DFT results

DFT-r2SCAN run on Ni31Si12 (space group P321), (10-12) surface, no spin finished: surface energy per unit area = 2.25 J/m^2
r²SCAN+rVV10 run on Cr₂O₁₁Ta₂ (space group R3̄m) finished: bulk modulus K = 49 GPa